Computed values

Task: estimate the PBEsol result for the band of the Si-O stretch of OH bonded to Hf and Si (mixed with the torsion of OH bonded to Si; 2 modes per cell) at the reacting site before the step Hf-O-H* + GaMe3 → Hf-O-GaMe2* + CH4 (earlier: HfCl4 binds at O-H and loses Cl as HCl, then H2O replaces the grafted group's Cl with OH, releasing HCl (three times)) on (101)-oriented alpha-cristobalite SiO2 with 4.9 Q3 Si-OH surface sites per nm² (1.6 nm² cell) (remark: such values missed their lab check in r2SCAN+rVV10).
Answer: harmonic wavenumber (intensity-weighted mean) 845 cm-1

Q: What does r²SCAN+rVV10 give for a gain peak (mostly the antisymmetric C-H stretch of CH3 bonded to O) in the infrared difference spectrum (after less before, reacting groups only, field normal to the surface, 20 cm-1 line width) of the step Si-H* + Hf(OMe)4 → Si-Hf(OMe)3* + MeOH on Si(100)-(2×1), with one H on each dimer atom (1.2 nm² cell) (remark: the product may have lower forms)?
A: The harmonic wavenumber is 3059 cm-1.